cubic Yb₃TlH (space group Pm3̄m) was studied in r²SCAN, where its net magnetization equals 0.00 μB/atom. Within r²SCANh, monoclinic Na₃In₂RhS₆ (space group C2/m) is found to have a net magnetization of 0.00 μB/atom. Cs9Mn5F24 (space group Pmmm) was studied in r²SCAN+U (remark: the magnetic order is undecided), where its net magnetization equals 0.11 μB/atom. Within GGA-PBE, double perovskite Sr₂LuBiO₆ is found to have a net magnetization of 0.00 μB/atom. Within r²SCAN+rVV10, tetragonal BaThZn₄Si₄ (space group P4/mmm) is found to have a net magnetization of 0.00 μB/atom. Within r²SCAN, K2Fe6O11 (space group P1) is found to have a net magnetization of 0.03 μB/atom. Within GGA-PBE, cubic perovskite lanthanum titanium trioxide is found to have a net magnetization of 0.00 μB/atom. Experimentally, LaTiO3 (phase not stated) has a saturation moment per atom of 0.0014 μB (polycrystal, 4.2 K, weak ferromagnet, approximate value). Within r²SCAN+U, trigonal NaY₂FeO₄ (space group P3̄m1) is found to have a net magnetization of 0.00 μB/atom. Within r²SCAN+U, KNa3FeO5 (space group P-1) is found to have a net magnetization of 0.00 μB/atom. Within r²SCAN+rVV10, hexagonal CsMnCl₃ (cesium manganese chloride) (space group P6₃/mmc) is found to have a net magnetization of 0.00 μB/atom. Within r²SCAN, orthorhombic KAg₃O₂ (space group Cmme) is found to have a net magnetization of 0.00 μB/atom. tetragonal Sr₂AlSbO₆ (space group P4/mmm) was studied in r²SCAN, where its net magnetization equals 0.00 μB/atom. Within GGA-PBE, Y3Cu4Si4 (space group Immm) is found to have a net magnetization of 0.00 μB/atom. orthorhombic HoScO₂Br₂ (space group Amm2) was studied in r²SCAN+rVV10 (remark: 4f moments left out), where its net magnetization equals 0.00 μB/atom. monoclinic Cs₄FeS₂I₂ (space group C2/m) was studied in r²SCAN+rVV10, where its net magnetization equals 0.00 μB/atom. Within r²SCAN, tetragonal LaMnNiGe₂ (space group I4̄m2) is found to have a net magnetization of 0.83 μB/atom. (SeS7)2(I2) (space group P-1) was studied in r²SCAN+D4, where its net magnetization equals 0.00 μB/atom. orthorhombic Cs₂Hg₃Se₄ (space group Ibam) was studied in GGA-PBE, where its net magnetization equals 0.00 μB/atom. Within r²SCAN, NaSrAs (space group P63/mmc) is found to have a net magnetization of 0.00 μB/atom. orthorhombic W₄B₂P₃ (space group Pmm2) was studied in GGA-PBE, where its net magnetization equals 0.00 μB/atom. Within r²SCAN, triclinic Hg₅Ga₂Si₂Te₁₁ (space group P1) is found to have a net magnetization of 0.00 μB/atom. orthorhombic RbGe₂Br₅ (space group Ama2) was studied in r²SCAN+rVV10, where its net magnetization equals 0.00 μB/atom. orthorhombic BiInO₃ (bismuth indate) (space group Pna2₁) was studied in r²SCAN+rVV10, where its net magnetization equals 0.00 μB/atom. spinel cobalt manganite was studied in r²SCAN, where its net magnetization equals 0.71 μB/atom. Experiment gives CoMn2O4 (spinel) a saturation moment per atom of 0.014 μB (4 K).